Formula, Space group, Case, Theory, Remark, Result
ordered Mg0.2Cd0.4Hg0.4Te(11-20) surface, R3m, 9.2 Å film, LDA, doubtful: it includes the strain energy of another functional's geometry, surface energy 0.39 J/m2
AgAuPdSn(11-20) surface, P3m1, 4.6 Å film, r2SCAN, doubtful, density of states within about 0.2 eV of the Fermi level 0.368 states/eV per atom
Rh2ZnIn5(001) surface, P4_2/m, 10.7 Å film, HSE03, -, calculated band gap 0.00 eV
Rh2Si, Pnma, "(100) surface, 10.7 Å film", r²SCAN+rVV10, -, work function 4.49 eV
Sr2Ti3O8, C2/m, "Ta_Ti defect (site 2 of 2), 1 in 6", r2SCAN, -, net spin moment of the cell 1 μB; largest spin moment on one atom 0.444 μB
ZrPtSe4, C2/m, "I substituting for Se (next to 3 Pt), 1 in 24", r²SCAN+D3(BJ), -, substitution energy 0.73 eV
Ga4Al2N5P, R3, "C_N defect (site 3 of 3), 1 in 10", r2SCAN, -, lattice constant a 5.659 Å; lattice constant c 16.12 Å; mean distance from the doped site to its 4 nearest neighbours 1.979 Å; change in volume per atom 0.779 %
Li2TlAsI6, R-3, -, PBEsol, -, elastic Debye temperature 128.1 K